Calculated properties

Ti₃Ni₂₀B₆ (Fm-3m) was studied in DFT (r2SCAN), where its net magnetization equals 0.0 Bohr magnetons per atom. Li₂TlMgBr₆ (P-1) was studied in r²SCAN+rVV10, where its volume per atom equals 27 Å³ per atom. AgCd₂InS₄ (Cm) was studied in HSEsol, where its ΔE_f equals -0.6 eV/atom. Within DFT (r2SCAN), Mg₂PdP (Fm-3m) is found to have a ΔE_f of -0.4 eV/atom. La₄C₂Cl₅ (Immm) was studied in r²SCAN+rVV10, where its volumetric mass density equals 4.67 g/cc, its formation energy with respect to competing phases equals -34 meV atom⁻¹, its cohesive energy equals 5.57 eV/atom and its density of states at the Fermi level equals 0.19 per eV per atom. BiFeO3 (P4mm) was studied in r²SCAN linear response, mean field, where its linear-response MFA antiferromagnetic transition temperature T_N equals 674 K. Within DFT (PBE), MgMnCl6 (R-3) is found to have a volumetric mass density of 2.70 g/cc, a formation energy with respect to competing phases of 100 meV atom⁻¹ and a cohesive energy of 2.91 eV/atom. Within DFT (r2SCAN), Ba₂(O₂)F₂ (I4/mmm) is found to have a volumetric mass density of 5.43 g/cc, a formation energy with respect to competing phases of 207 meV atom⁻¹ and a cohesive energy of 4.85 eV/atom. Within r²SCAN+rVV10, KTi₂VO₆ (P-1) is found to have a volumetric mass density of 3.60 g/cc, a formation energy with respect to competing phases of 14 meV atom⁻¹ and a cohesive energy of 6.31 eV/atom. CsRbPdI₆ (F-43m) was studied in HSEsol, where its calculated minimum direct band gap equals 0.62 eV, its volumetric mass density equals 5.11 g/cc and its formation energy with respect to competing phases equals 18 meV atom⁻¹. Within DFT (r2SCAN), Gd2Pt5S8 (P-4m2) is found to have a largest atomic magnetic moment of 6.96 μ_B, a spontaneous magnetization of 0.00 T and a min(E_non-FM) − E_FM of -2 meV per magnetic atom. Within DFT (PBE), CeRu₃Al₂ (P6/mmm) is found to have a volume per atom of 17 Å³ per atom.